NiPtOCl2 (C2/c) was studied in MACE-MPA-0 (machine-learned potential) (remark: doubtful: it relaxed to a cell whose proportions differ from the given one's by over 8%), where its min. optical phonon freq. at Γ (imag. as negative) equals 43.84 1/cm.
RuRhCo$_{4}$ (C2/m, No. 12) was studied in SevenNet-l3i5 (machine-learned potential), where its min. optical phonon freq. at Γ (imag. as negative) equals -109.1 1/cm.
Within SevenNet-0 (machine-learned potential), Ca$_{5}$CrNi$_{2}$O$_{8}$ (P4/mmm, No. 123) is found to have a min. optical phonon freq. at Γ (imag. as negative) of -223.8 1/cm.
Within PET-OMat-S (machine-learned potential), Ta$_{2}$IrNi$_{8}$ (C2/m, No. 12) is found to have a min. optical phonon freq. at Γ (imag. as negative) of 103.8 1/cm.
ZrRuCoIn (F$\bar{4}$3m, No. 216) was studied in MACE-MPA-0 (machine-learned potential), where its min. optical phonon freq. at Γ (imag. as negative) equals 178.0 1/cm.
Within DFT (PBEsol), Fr$_{3}$NaBrCl$_{3}$ (Amm2, No. 38) is found to have a min. optical phonon freq. at Γ (imag. as negative) of -41.80 1/cm, an average high-frequency dielectric constant of 2.707, an absorption edge at α = 10 μm⁻¹ of 5.042 eV, a power reflection coefficient at 589 nm of 7.723 %, a real refractive index (589 nm) of 1.770 and an extinction coefficient at 589 nm of 0.000.
Within MACE-MPA-0 (machine-learned potential), Mg6Rh8ZnCd (Cmmm) is found to have a min. optical phonon freq. at Γ (imag. as negative) of 54.89 1/cm.
Within DFT (PBEsol), zinc selenide (ZnSe) (P6$_{3}$mc, No. 186) (-2.4% [11$\bar{2}$0] uniaxial strain, lateral dimensions fixed) is found to have a min. optical phonon freq. at Γ (imag. as negative) of 20.25 1/cm.